Simulation summary

We ran HSE on monoclinic Sr<sub>7</sub>Bi<sub>16</sub>TiO<sub>48</sub> (space group C2/m, No. 12) and found that its energy of formation is -1.27 eV/atom.
We ran RPBE on Pt5S4 (space group P21/c) (remark: +2.37 eV on another face) and found that its adsorption energy of O less that of CO by RPBE is 2.596 eV.
We ran r2SCAN+rVV10 on tetragonal Cr<sub>8</sub>Ru (space group I4/mmm, No. 139) and found that its largest atomic moment is 2.43 μB, its magnetisation is 0.00 T, its size of the spin polarisation at Fermi level is 0.00 % and its lead of parallel spins over the best other order is -232 meV per magnetic atom.
When As on Te's site in Zn4Te3Se (space group P-43m) is calculated with the study of a defect in DD-RSH-CAM (in r2SCAN+rVV10's lattice), the defect's acceptor level by DD-RSH-CAM, above the valence-band top is 0.35 eV and the defect's deepest level by DD-RSH-CAM, from the nearer band edge is 0.35 eV.
When the (101) surface of BaZrTe3 (space group Pnma) is calculated with r2SCAN+rVV10, the ionization energy is 4.78 eV.
When the (111) surface of TmIr2 (space group Fd-3m) is calculated with RPBE, the adsorption energy of CO by RPBE is -2.80 eV.
We ran RPBE on monoclinic Fe<sub>2</sub>Al<sub>3</sub>Si<sub>3</sub>(010) (space group P2<sub>1</sub>/c, No. 14) and found that its adsorption energy of H by RPBE is -0.23 eV, its adsorption energy of CH3 by RPBE is 0.54 eV and its adsorption energy of H less that of CH3 by RPBE is -0.77 eV.
We ran the study of doping limits (r2SCAN+rVV10, against HSE06's band edges) on Cu2HgSnTe4 (space group I-42m) and found that its n-type doping limit below the conduction-band bottom is -0.01 eV and its p-type doping limit above the valence-band top is -0.08 eV.
We ran r2SCAN+rVV10 on monoclinic Sr<sub>2</sub>SiS<sub>4</sub>(011) (space group P2<sub>1</sub>, No. 4) and found that its surface energy is 0.46 J/m2.
When rhombohedral CaPbTe<sub>2</sub> (space group R-3m, No. 166) is calculated with r2SCAN+rVV10, the volume is 33.5 Å³/atom.
When In-site Cd in monoclinic BiIn<sub>3</sub>S<sub>4</sub> (space group Cc, No. 9) is calculated with the study of a defect in HSE06 (on r2SCAN+rVV10's structures), the defect's donor level by HSE06, below the conduction-band bottom is 0.24 eV, the defect's acceptor level by HSE06, above the valence-band top is 0.97 eV and the defect's deepest level by HSE06, from the nearer band edge is 0.24 eV.
When P in an interstitial position in cubic Cd<sub>7</sub>ZnTe<sub>8</sub> (space group F-43m, No. 216) is calculated with r2SCAN+rVV10, against HSE06's band edges, the defect's donor level, below the conduction-band bottom is 0.84 eV, the defect's acceptor level, above the valence-band top is 1.01 eV and the defect's deepest level, from the nearer band edge is 0.77 eV.
When tetragonal Ra<sub>8</sub>HfZr<sub>7</sub>O<sub>24</sub> (space group I4/mmm, No. 139) is calculated with r²SCAN, the bulk modulus is 161 GPa.
When monoclinic Zr<sub>2</sub>TaTe<sub>6</sub> (space group C2/m, No. 12) is calculated with vdW-DF-cx, the density is 7.51 g/cm³, the energy above competing phases is 27 meV/atom and the states at Fermi level is 0.45 per eV per atom.
We ran r2SCAN+rVV10 on orthorhombic CsTeF<sub>5</sub> (space group Pbcm, No. 57) and found that its density is 4.46 g/cm³, its energy above competing phases is 18 meV/atom and its cohesive energy is 3.71 eV/atom. As measured, CsTeF5 (orthorhombic, Pnma) has a density of 4.12 g/cm³ (single crystal, measured density).
We ran r2SCAN+rVV10 on tetragonal Li<sub>6</sub>PbBi (space group P4/mmm, No. 123) and found that its shear modulus is 22 GPa and its Young's modulus is 52 GPa.